Computed values

cubic SrTiO3 (Pm-3m), Co on Ti's site by r2SCAN with HSE06 band edges (remark: less sure for a partly filled d or f shell; the host's gap is unsure; this method missed its lab check) → E(-/2-) - E_VBM 2.27 eV, E_CBM - E(-/2-) 1.06 eV
polar Pca2_1 Hf₀.₅Zr₀.₅O₂(001) slab between the (0001) faces of two rhenium electrodes shorted together, 8 cation planes thick, ordered alloy, hcp Re strained to fit the film, abrupt single-domain model, polarization counted from cubic fluorite by TASK on r2SCAN+rVV10 geometries (remark: the same calculation in HSE06 missed its lab check; the electrode is strained by up to 5.5%) → electron barrier height for polarization directed away from the interface 1.97 eV, n-type Schottky barrier with polarisation pointing towards the interface 2.65 eV, hole barrier height for polarization directed away from the interface 3.40 eV, Schottky barrier for holes ΦBp (P toward the contact) 2.72 eV
bare (0001) face of alpha-phase Al₂O₃, reaction Al* + 3 CH3OH(g) → Al vacancy holding 3 H + Al(OCH3)3(g) at a top Al atom (originally bonded to 3 O), 1.37 nm² cell by rev-vdW-DF2//r2SCAN+rVV10 (remark: r2SCAN+rVV10 missed its lab check on which materials etch) → overall ΔE per removed atom -0.42 eV
gas-phase dissociative electron attachment e⁻ + AcOEt → OEt + CH3CO⁻, parent molecule: ethyl acetate by B2GP-PLYP-D3(BJ)//ωB97X-D3(BJ) (remark: not checked against measurements; a structure keeps a stray imaginary mode) → minimum energy thermochemically required for the reaction at 0 K 3.86 eV
the reaction CH2C(C)CH* → CH2CCH* + C* on Ru(10-11) by RPBE//rev-vdW-DF2 → activation barrier relative to the adsorbed reactant 1.14 eV
4H-SiC (P6₃mc, hexagonal), phosphorus–vacancy defect pair (P_{Si}–V_{Si}), 4H polytype, charge -1, spin 1, on the hexagonal site of Si and the quasi-cubic site of Si, about Cs symmetry, nucleus: Si with 4 C at 1.82 to 1.90 Å, 1.82 Å from the atom with the most spin, mean of 2 alike by HSE (remark: the isotropic part lacks core polarization) → isotropic ²⁹Si hyperfine parameter A_iso 14.3 MHz, A_dip(²⁹Si) (A∥ = A_iso + 2A_dip) 0.14 MHz
anatase TiO2, (100) film at -0.5% biaxial strain, space group Imma, the ideal anatase cell's axes by r2SCAN+rVV10 (remark: not checked against measurements) → lattice constant a 3.791 angstrom, unit-cell edge length b 3.756 angstrom, lattice constant c 9.480 angstrom, V per formula unit 33.74 Å³
clean Si(001)-2×1, strained by +3.0% in its plane, reaction SiH2Cl2(g) → SiH2Cl* + Cl* (dissociative adsorption; the two halves go to facing atoms of two dimer rows) at whichever two nearby dimer atoms give the lowest path (bare Si and bare Si), 2.51 nm² cell by HSE06-D3(BJ)//r2SCAN+rVV10 (remark: not checked against measurements; a bare dimer is flat rather than buckled in some state; its electronic state is in doubt; on this stretched face a flat dimer may be lower; the surface has already gained unpaired spins) → adsorption energy of the reactant before it reacts (negative values mean binding) -0.60 eV
tetragonal molybdenum silicide (MoSi₂) (I4/mmm, tetragonal), free-standing 0.68 nm thick (110) film, 3 atomic layers, with 5.6 O atoms/nm² adsorbed in an ordered layer on the top face by r²SCAN → density of states at the Fermi energy per conductor atom 0.368 states/(eV atom)
amorphous phase of In-Ga-Zn-O with 1:3:2 cation stoichiometry, O atom (bonded to 1 In, 1 Ga and 1 Zn; 2.85 Å from the defect) at an O vacancy holding two H (charge 0; as two H on metals; the missing O was bonded to 2 Ga and 1 Zn; nearest metals Ga at 1.7 Å, Zn at 2.0 Å, Ga at 2.0 Å, Ga at 3.1 Å and In at 3.4 Å) by LAK on r2SCAN geometries (remark: such values missed their lab check; a learned potential made the glass) → NQCC C_Q for ¹⁷O 3.79 MHz
an isolated pair of neutral As and Y atoms, lowest electronic state found, head-on collision, by centre-of-mass energy by scalar-relativistic ωB97M-V (remark: not checked against measurements) → distance of closest approach at 1000 eV 0.618 angstrom, distance of closest approach at 3000 eV 0.4367 angstrom
Si substituting for Al at the Σ3 (112)[1-10] symmetric tilt grain boundary in CsCl-type NiAl, 4.98 solute atoms per nm² by r²SCAN → shortest Si–Ni interatomic distance 2.32 angstrom, shortest Si–Al interatomic distance 2.58 angstrom, Bader charge of the Si solute -0.18 e, dilation normal to the GB plane relative to the clean GB -0.06 angstrom
amorphous InGaZnO4 of low density (4.75 g/cm³), O atom (bonded to 1 In, 1 Ga and 1 Zn at 1.88 to 2.25 Å), defect-free, quenched sample 3 by LAK on r2SCAN geometries (remark: such values missed their lab check; a learned potential made the glass) → NQCC C_Q for ¹⁷O 3.57 MHz
ZrO₂ (Pca2₁) doped with Ce at 9.38% of the cation sublattice, stress-free, one quasi-random Zr29Ce3O64 cell, single domain, axis 1 the long one and 3 along the polarization as counted from fluorite by r²SCAN (remark: not checked against measurements) → stiffness coefficient C11 333 GPa, stiffness coefficient C22 378 GPa, stiffness coefficient C33 373 GPa, stiffness coefficient C23 130 GPa, stiffness coefficient C13 105 GPa, stiffness coefficient C12 132 GPa
Al(CH₃CH(CH₂)CH₃)Cl(ad) dissociation to AlCl(ad) + CH₃CH(CH₂)CH₃(ad) over RuAl(100) with Al termination by RPBE//rev-vdW-DF2 (remark: this method puts whole depositions too far uphill) → ΔE_rxn (species adsorbed separately) 0.29 eV
amorphous phase of In-Ga-Zn-O with 3:1:2 cation stoichiometry, O atom (bonded to 4 In at 2.02 to 2.39 Å), defect-free, quenched sample 3 by r²SCAN (remark: such values missed their lab check; a learned potential made the glass) → NQCC C_Q for ¹⁷O 1.94 MHz, asymmetry parameter η of the electric field gradient tensor 0.54